Computed values

Compound  Space group  Case  Functional  Result
antifluorite sodium sulphide  -  +0.8% equibiaxial strain in (001)  RPBE  energy relative to the unstrained cell 0.544 meV/atom; mean in-plane stress, positive in tension 0.435 GPa
AlGaIn₂O₆  R3, rhombohedral  uniaxially strained by +3% along [0001], zero transverse strain  MACE-MPA-0+D3(BJ) (machine-learned potential)  energy relative to the unstrained cell 7.369 meV/atom; uniaxial stress, positive in tension 7.166 GPa